ZrSn₂Se₄Te₂ (No. 156) (+1.5% (0001) biaxial strain) was studied in r2SCAN+D3(BJ), where its density of states within about 0.2 eV of the Fermi level equals 0.096 states/eV per atom, its energy relative to the unstrained cell equals 3.600 meV/atom and its mean in-plane stress, positive in tension equals 1.402 GPa.